| Compound | System | Method | Remark | Result |
|---|---|---|---|---|
| an O vacancy with added N near the interface of amorphous SiO2 on amorphous InGaZnO4 | 1.3 Å into the amorphous InGaZnO4 from interface 1 | DFT (r2SCAN) | one site in one model; a lower structure may be missing; the passivant doesn't stay bonded at the defect; includes a wider rearrangement of the stack; an unsure charge correction; not checked against measurements | energy released on binding a free N atom, with the Fermi level at the valence-band maximum of amorphous InGaZnO4 4.97 eV; E_bind of N (isolated-atom reference, positive = stable against loss of the atom), EF at mid-gap of amorphous InGaZnO4 2.70 eV |
| V_O–N complex near the a-Al2O3/bixbyite In2O3(001) interface | 0.1 Å into the amorphous Al2O3 from interface 1 | hybrid DFT (HSE06) | one site in one model; includes a wider rearrangement of the stack; the defect moves or rebonds away from this site; not checked against measurements | binding energy with respect to atomic N (positive = exothermic binding), q = +1 → +1 3.39 eV |